Calculated properties

ordered WSe<sub>1.25</sub>S<sub>0.75</sub> (#8), +1.5% strain along [010], no Poisson relaxation by rev-vdW-DF2 → calculated bandgap energy 0.92 eV
Bi<sub>2</sub>CdMgNaK (#25) by HSEsol → calculated bandgap energy 0.16 eV
Ga<sub>2</sub>In<sub>2</sub>Sc<sub>3</sub>N<sub>7</sub> (#160) by GW (G₀W₀@r²SCAN) → calculated bandgap energy 2.73 eV
Pb4ZnS3Se2 (I4mm), on the lattice of Pb4CdS3Se2 by hybrid DFT (HSE06) → calculated bandgap energy 0.96 eV
W<sub>3</sub>S<sub>2</sub>Se<sub>2</sub>Te<sub>2</sub> (#156) by HSE06+D3(BJ) → calculated bandgap energy 0.27 eV
ordered InTe<sub>0.5</sub>Se<sub>0.5</sub>, nanosheet by GW (G₀W₀@HSE06) → calculated bandgap energy 2.69 eV
calcium-ferrite-type CaGa<sub>2</sub>O<sub>4</sub> by DFT (r2SCAN) → calculated bandgap energy 3.97 eV
Ru<sub>2</sub>B<sub>3</sub> (#194) by PBEsol+DMFT → calculated bandgap energy 0.00 eV